crystal; symmetry; system; functional; remark; result
AlN(0001), with OH on three in four of the top Al atoms and H2O on the rest; -; "N atom (in NH4, which has no bond to the surface; bonded to 4 H; donating 3 H bonds to O) of reacted NH3 (turned into NH4 (with H from the slab, with no bond to the surface)), coverage 1.00 per nm²"; PBEsol ΔSCF on r2SCAN+rVV10 geometries; "its lab check passed, but had no case like this; the slab has an unscreened polarization field; the surface is metastable, as it has a lower form; the slab's own field lowers the top's lines by roughly 0.55 eV against the substrate's; other products may be lower"; "core-level N 1s binding energy (from the vacuum level of the adsorbate-free surface, calibrated to one measured line) 405.85 eV; core-level N 1s binding-energy shift (relative to the substrate's own line) 3.95 eV"
amorphous In-Ga oxide (In:Ga = 1:5); -; "O atom (bonded to 1 In and 2 Ga; 3.31 Å from the defect) at an O vacancy with one H 2.8 Å away (charge -1; as H on metal; the missing O was bonded to 3 Ga; the metals nearest to the vacant site are Ga at 1.5 Å, Ga at 1.7 Å, Ga at 2.2 Å, Ga at 3.2 Å and Ga at 3.3 Å)"; HSE06 on r2SCAN geometries; "such values missed their lab check; a learned potential made the glass; metals trap two of the electrons, and in HSE06 such forms are almost never as stable as charge +1"; quadrupole coupling C_Q of ¹⁷O 6.84 MHz
first transition state in the aqueous cleavage of the Si-N bond of Si(NHSiH3)(OH)2-NHSiH3 (a cluster model of silicon nitride) by HO2⁻ (keeping its O-O bond); -; "3 further explicit waters, etchant at 1 mol/L, associative path; at this point: Si-O forms"; B3LYP-D4/C-PCM; -; "Si-N distance (bond to the leaving group) 1.728 Å; magnitude of the imaginary frequency 104 cm-1; Si-O distance (forming bond) 2.314 Å; angle between the forming bond and the bond to the leaving group 83 degrees"
O diffusion along the coincidence interface of W(001) with TiN(001); -; matched at 8:9 surface cells, rotated by 45°, TiN strained by -0.2% and -0.2%; DFT-r2SCAN; "this method missed its lab check; an idealized interface"; "migration barrier of the interstitial O (along [010]) 1.75 eV; migration barrier of the interstitial O (along [-100]) 1.75 eV"
Cu at the Σ19 (331)[1-10] symmetric tilt grain boundary in fcc Al; -; interstitial, 1.15 solute atoms per nm²; r2SCAN + Landauer transport; "this method missed its lab check on pure metals' clean boundaries; may not be converged"; "specific resistance added to the clean boundary's 0.022 fΩ m²; specific resistance 0.395 fΩ m²; mean electron reflection probability 35.2 %; Landauer conductance per area 0.8909 ×10¹⁵ S/m²"
(101) surface of α-cristobalite SiO2 with 4.9 Q³ silanols/nm²; -; band of the O-H stretch of OH bonded to Si (one mode per cell) at the reacting site after the step O-SiMe3* + AlCl3 → O-AlCl2* + SiMe3Cl (earlier: SiMe3(NMe2) binds at O-H and loses NMe2 as HNMe2), 1.6 nm² cell; DFT-PBEsol; "not checked against measurements; the product may have lower forms; rough, from few k-points"; infrared intensity (per cell, summed over both in-plane directions) 240 km/mol
beta-Ga2O3; -; Be_Ga–H_i complex, charge +1, spin 1/2, on the Ga site with 4 O at a mean 1.84 Å, about C1 symmetry, nucleus: O with 1 Be at 1.73 Å and 2 Ga at 1.93 to 2.11 Å, with the most spin; DFT-HSE06; -; net p spin on the atom (in its PAW sphere) 0.609 electrons
decomposition Si(CH3)2(CHCH2)* → Si(CH3)(CHCH2)* + CH3* on θ-CuAl2(101) with Al/Cu termination; -; -; harmonic transition-state theory on r2SCAN+rVV10//rev-vdW-DF2; "the same calculation in rev-vdW-DF2 missed its lab check on barriers; the surface itself rearranges"; log10 of the backward rate constant in s⁻¹ (300 °C, per site at unit coverages) 6.3
wurtzite ZnO; P6_3mc, #186; Mn_Zn defect, neutral, 5 unpaired electrons, 1e20 defects/cm³, averaged over directions; HSE06 (partly with r2SCAN force constants) + T-matrix and Boltzmann transport; "the same calculation in r2SCAN missed its lab check; leaves out scattering by the defect's spin or reorientation"; "reduction of the lattice thermal conductivity at 300 K 2.9 %; added thermal resistivity at 300 K 0.54 m K/kW"
an antiparallel bilayer of CdCl2 on GaSe in AbbA AcB stacking; -; sites lettered from the bottom, anions in capitals, strained to a common lattice; r2SCAN+rVV10; not checked against measurements; "energy relative to AbbA BaC stacking 61.26 meV per unit cell; interlayer spacing between the facing atomic planes 3.808 Å; electrostatic potential step (vacuum above minus below) 13.2 mV"
amorphous multicomponent oxide with In, Ga and Zn cations in a mole ratio of 1:2:1; -; "O atom (bonded to 2 Ga and 2 Zn; 3.98 Å from the defect) at interstitial H (charge -1; as a hydroxyl; nearest metals Zn at 2.3 Å, Zn at 2.4 Å, Zn at 2.6 Å, Ga at 2.8 Å and Ga at 3.5 Å)"; LAK on r2SCAN geometries; "such values missed their lab check; a learned potential made the glass; metals trap two of the electrons, and in HSE06 such forms are almost never as stable as charge +1; includes a lasting rearrangement of the glass"; quadrupole coupling C_Q of ¹⁷O 4.67 MHz
Si vacancy near the HfSiO4/Si(001) interface; -; 4.6 Å into the Si from interface 1, the upper (001) face of Si against HfSiO4, at a site bonded to 4 Si, Fermi level at the VBM of Si, against Si; DFT-r2SCAN; "one site in one model; a nearby site is lower; a lower state of another sort isn't counted; not checked against measurements"; "formation energy (charge +2) 3.50 eV; formation energy (charge 0) 3.17 eV; formation energy (charge -2) 4.50 eV"
H2 on the (321) surface of molybdenum precovered with 3.0 (CH3)3CN species per nm²; -; 1.67 nm² cell; optB88-vdW//rev-vdW-DF2; "the same calculation in rev-vdW-DF2 missed its lab check on clean surfaces; the layer rearranges into a higher form than its reference, and a lower one may exist; an adsorbed state may be short-lived; it may split as it lands; the layer has a lower arrangement that the search missed; the search may have missed a lower arrangement of the layer; the clean surface's cell may differ in width"; change in adsorption energy from the clean surface (positive if weaker) 0.25 eV
Si(100)-(2×1), with one Cl on each dimer atom; -; etch step FNO(g) → F (held as an anion, near the surface but with no covalent bond to it) + NO (near the surface, with no covalent bond to it), with none of the surface's bonds parted, where the NO is held as a cation (the first reaction of FNO near the Si-Si back bond of (*Si)2(*SiCl)SiCl), 1.18 nm² cell; HSE06-D3(BJ)//r2SCAN+rVV10; "its k-points omit Γ, so the gap may be too wide; the saddle may be that of another motion"; calculated gap of the thin slab with its surface states (at the transition state) 1.14 eV
baddeleyite-type HfO2; -; N_O–Ta_Hf complex, on the O site with 4 Hf neighbours at a mean 2.20 Å, net spin 1 μB at charge -1 and 2 μB at charge -2; DFT-HSE06; "the pair isn't bound at some charges; such barriers missed their lab check, and real ones can be far lower"; "classical capture barrier from the configuration-coordinate curves (electron capture at charge -1) 0.10 eV; Marcus capture barrier (electron capture at charge -1) 0.10 eV"
the gas-phase dissociative electron attachment e⁻ + PtMe2(PMe3) → PtMe(PMe3) + CH3⁻; -; -; r2SCAN-D4//ωB97X-D3(BJ); not checked against measurements; thermochemical threshold energy at 0 K 2.61 eV
amorphous multicomponent oxide with In, Ga and Zn cations in a mole ratio of 4:1:1; -; "O atom (neighbours In at 2.03 Å (which has 4 O), Zn at 2.07 Å (5 O), In at 2.08 Å (5 O); 2.81 Å from the defect) at an O vacancy (charge 0; the missing O was bonded to 4 In; nearest metals In at 2.0 Å, In at 2.1 Å, In at 2.5 Å, In at 2.7 Å and Ga at 3.4 Å), 1 eV broadening, energy scale calibrated to ZnO's measured peak"; r2SCAN with half a core hole; "such values missed their lab check; a learned potential made the glass"; "onset of the O K-edge absorption (where the cross-section reaches 0.25 Mb) 530.56 eV; centroid of the O K-edge absorption (over 528 to 548 eV) 538.30 eV; peak energy of the O K-edge absorption (1st of 3 peaks) 534.4 eV; peak energy of the O K-edge absorption (2nd of 3 peaks) 537.7 eV; peak energy of the O K-edge absorption (3rd of 3 peaks) 541.8 eV"
cubic TiC; Fm-3m, #225; vacancy-assisted Cd migration, on C's site, paired with a vacancy of C; DFT-r2SCAN; not checked against measurements; solute-vacancy binding energy (positive if they attract) 0.13 eV
cubic ordered Ga0.25Al0.75P; P-43m, #215; Be_Al defect, an ordered alloy; DD-RSH-CAM; this method missed its lab check; "highest stable charge 0.00 e; lowest stable charge -1 e"
amorphous InZnO_x (In/Zn = 1/2); -; Zn atom (bonded to 4 O at 1.94 to 2.04 Å), defect-free, quenched sample 6; HSE06 on r2SCAN geometries; "such values missed their lab check; a learned potential made the glass; the sign means little, as η is near 1"; quadrupole coupling C_Q of ⁶⁷Zn -20.0 MHz
gaseous RhCp(C2Me2)(CO); -; name: (2-butyne)(carbonyl)(cyclopentadienyl)rhodium; binary-encounter-Bethe (BEB) theory on G0W0 levels//ωB97X-D3(BJ); not checked against measurements; "total electron-impact ionization cross section at 8 eV 0.198 Å²; total electron-impact ionization cross section at 10 eV 1.49 Å²; total electron-impact ionization cross section at 12 eV 3.39 Å²; total electron-impact ionization cross section at 15 eV 6.68 Å²; total electron-impact ionization cross section at 20 eV 13.7 Å²; total electron-impact ionization cross section at 30 eV 23.6 Å²"
Cl on Se's site in free-standing monolayer WSe2 (2H) under 2% biaxial compression; -; -; rev-vdW-DF2; "a lower bound, as the guest's own compounds aren't counted; not checked against measurements"; "formation energy when neutral (W-rich, with Cl from Cl2 gas) 0.25 eV; formation energy when neutral (Se-rich, with Cl from Cl2 gas) 0.97 eV"
cubic ordered In0.25Al0.75P; P-43m, #215; Mg_Al defect, an ordered alloy, with the pure elements as reservoirs; rev-vdW-DF2 with HSE06 band edges; not checked against measurements; "formation energy with Fermi level in mid gap 0.54 eV; most stable charge with Fermi level in mid gap -1 e"
wurtzite GaN; P6_3mc, #186; Mn_Ga–Sn_Ga complex, charge 0, spin 5/2, about C1 symmetry, nucleus: Ga with 4 N at 1.91 to 1.96 Å, 3.19 Å from the atom with the most spin; PBEsol on HSE06 geometries; -; "quadrupole coupling eQVzz/h of ⁶⁹Ga -8.57 MHz; net spin on the atom (in its Voronoi cell) 0.011 electrons"